Calculated properties

ωB97M-V without VV10//ωB97X-D3(BJ) gives gaseous PtCl (name: platinum monochloride) a dipole moment of 3.92 D. PW6B95-D3(BJ)//ωB97X-D3(BJ) gives the gas-phase reaction MoOF4 + Si(OH)2(OSiH3)2 → MoO(OSi(OH)(OSiH3)2)F3 + HF (second reactant: a molecular model of a geminal silanol; surface modeled: silica) (remark: not checked against measurements; the new group bends back onto the metal, which a surface may not allow) a reaction enthalpy at 298 K of -18.4 kJ/mol. harmonic transition-state theory on rev-vdW-DF2 gives the Mo(CH3)Cl4* + H* → MoCl4* + CH4* step on the (321) surface of Mo (remark: this method missed its lab check on barriers; the barrier may be far too high, as the path may not begin at the reactant's lowest pose) a log10 of the forward rate constant in s⁻¹ (200 °C, per site at unit coverages) of -1.8, a log10 of the forward rate constant in s⁻¹ (300 °C, per site at unit coverages) of 0.7, a log10 of the forward rate constant in s⁻¹ (400 °C, per site at unit coverages) of 2.4 and a log10 of the backward rate constant in s⁻¹ (300 °C, per site at unit coverages) of -2.5. detailed balance with unit sticking on r2SCAN+rVV10//rev-vdW-DF2 gives Cu(hfac)(vtms) adsorbed on Cu(111) (hfac: hexafluoroacetylacetonate, vtms: vinyltrimethylsilane, SiC5H12) (remark: the same calculation in rev-vdW-DF2 missed its lab check on binding energies) a log10 of the desorption rate constant in s⁻¹ (200 °C) of 0.1, a log10 of the desorption rate constant in s⁻¹ (300 °C) of 3.1 and a log10 of the desorption rate constant in s⁻¹ (400 °C) of 5.2. CCSD(T)//ωB97X-D3(BJ) gives the gas-phase dissociation Pd(allyl)(OH) → Pd(allyl) + OH (remark: not checked against measurements) a bond dissociation energy at 0 K of 3.62 eV. HSE06 predicts that a N vacancy defect in beta-Si3N4 (charge +2, spin 1/2, on the N site with 3 Si at a mean 1.73 Å, about Cs symmetry, nucleus: N with 3 Si at 1.68 to 1.76 Å, 1.68 Å from the atom with the most spin, mean of 4 alike) (remark: this charge is never the stable one) has a net p spin on the atom (in its PAW sphere) of 0.013 electrons. HSE06 on r2SCAN+rVV10 geometries predicts that ZrO2 + 6.25 at.% Si (cation basis), orthorhombic Pbca, antipolar (coherent with the (001) plane of the polar phase at -2% biaxial strain, in its own most stable orientation, one SQS supercell (Zr30Si2O64)) (remark: not checked against measurements) has a highest filled level relative to the polar Pca21 film's (aligned at the anions) of 0.01 eV and a lowest empty level relative to the polar Pca21 film's (aligned at the anions) of -0.20 eV. transition-state theory on PBE0-D3(BJ)//ωB97M-V with Lindemann falloff predicts that the gas-phase reaction Ni(Me-amd)2 → NiH(Me-amd) + CH3NC(CH3)NCH2 (Me-amd: N,N'-dimethylacetamidinate) (remark: the same calculation in ωB97M-V missed its lab check on main-group rates; the saddle lies below the separated products; a ground state's spin is unsure; a bond opens before this saddle, over an unknown barrier; the products need a change of spin) has a log10 of an upper bound on the rate constant in s⁻¹ (300 °C, in 100 Pa of N2) of -3.4. r2SCAN+rVV10 gives one He atom in carbon-bridged OSG (SiCOH) with bridging CH2:O = 1:3 (model Si32C16O48H32) (single-cell bottleneck, center-to-nearest-atom distance 1.88 Å in the pristine glass, closest approach 2.03 Å between He and H) (remark: the glass is a bond-switching model) a length of the hop over the barrier of 4.6 Å, a largest net move of an atom of the glass in the hop over the barrier of 0.1 Å, a barrier of that single hop from its shallower side (at coarser settings) of 0.09 eV and a barrier of that single hop from its deeper side (at coarser settings) of 0.11 eV. LAK with a full core hole on r2SCAN geometries predicts that the O atom (of those within 4 Å) whose 1s level changes most at an O vacancy (charge 0) in amorphous In-Zn oxide (In:Zn = 1:1) (remark: such values missed their lab check; a learned potential made the glass; some sites may ionize in a larger cell; some sites aren't minima in HSE06; some sites include a lasting rearrangement of the glass) has a shift of the onset of the O K-edge absorption (relative to the same atom without the defect, mean over 15 sites) of -0.26 eV, a shift of the onset of the O K-edge absorption (relative to the same atom without the defect, lowest of 15 sites) of -0.74 eV, a shift of the onset of the O K-edge absorption (relative to the same atom without the defect, highest of 15 sites) of 0.33 eV, a scatter (1σ) of the shift of the onset of the O K-edge absorption (over 15 sites) of 0.29 eV, a shift of the onset of the O K-edge absorption (relative to the same atom without the defect, mean over the 5 sites where it's bonded to 2 In and 2 Zn) of -0.38 eV and a shift of the onset of the O K-edge absorption (relative to the same atom without the defect, mean over the 5 sites where it's bonded to 1 In and 3 Zn) of 0.01 eV. r2SCAN + T-matrix and Boltzmann transport predicts that F at the As position in zinc-blende BAs (neutral, F relaxed off-center, defect concentration 1 × 10²⁰ cm⁻³) (remark: this method missed its lab check) has a lattice thermal conductivity at 300 K (free paths limited by boundaries to 20 nm) of 15.7 W/(m K), a lattice thermal conductivity at 300 K (free paths limited by boundaries to 100 nm) of 33.0 W/(m K) and a lattice thermal conductivity at 300 K (free paths limited by boundaries to 1000 nm) of 52.4 W/(m K). r²SCAN predicts that SiGe (F-43m) with Bi on 6.25% of the Si sites (1.5×10²¹ cm⁻³) (ordered alloy, periodic array of neutral dopants, at the undoped r2SCAN lattice, no spin-orbit coupling) (remark: the same calculation in HSE06 missed its lab check; the sampled k-points may miss some valleys) has a Fermi level above the valence band edge of 1.024 eV, an optical effective mass of the electrons of 0.400 m_e and a unscreened plasma energy of 2.25 eV. HSE06 on r2SCAN+rVV10 geometries gives Mg-doped wurtzite ZnO with Mg on 50% of cation sites, filling adjacent (0001) planes one after another (no external stress, supercell composition Zn24Mg24O48) (remark: this method missed its lab check) a calculated band gap (counting any defect levels) of 3.40 eV. PBEsol predicts that the band of the Si-O stretch of OH bonded to Si (mixed with the motion of the slab's own bonds; bend of OH bonded to Si; 6 modes per cell) at the reacting site before the step O-H* + O-MoCl4* → (O)2MoCl3* + HCl (earlier: MoCl5 binds at O-H and loses Cl as HCl) on a-SiO2 terminated by OH at an areal density of 4.1 nm⁻² (simulation cell of 1.5 nm²) (remark: not checked against measurements; one small patch, and a learned potential made the glass) has an infrared intensity (per cell, field normal to the surface) of 490 km/mol. one-shot HSE06 on r2SCAN+rVV10 orbitals and geometries gives a freestanding (11-20)-oriented α-Al2O3 (corundum structure, R-3c) film 6 cation layers thick (Miller indices referred to a 4.8 × 4.8 × 13.0 Å cell, 2 HF adsorbed per 36 Å² surface cell on each side) (remark: not checked against measurements) a surface energy (mean of both faces, relative to the crystal and free HF at 0 K) of -0.03 J/m2, an energy relative to the bulk α (corundum, R-3c) phase and free HF at 0 K of -5.6 meV per cation and an energy change from the bare film (per HF taken up, negative if favorable) of -2.393 eV. transition-state theory with Eckart tunneling on ωB97M-V//ωB97X-D3(BJ) gives the homogeneous gas reaction MoO2Cl2 + H2 → Mo(OH)2Cl2 (addition route) (remark: not checked against measurements; needs a change of spin, so may be far slower; may be far slower at low pressure; a path in another spin may be far faster) a log10 of the rate constant in cm³ molecule⁻¹ s⁻¹ (100 °C, singlet path, high-pressure limit) of -39.9, a log10 of the rate constant in cm³ molecule⁻¹ s⁻¹ (200 °C, singlet path, high-pressure limit) of -35.1, a log10 of the rate constant in cm³ molecule⁻¹ s⁻¹ (300 °C, singlet path, high-pressure limit) of -31.4 and a log10 of the rate constant in cm³ molecule⁻¹ s⁻¹ (400 °C, singlet path, high-pressure limit) of -28.7.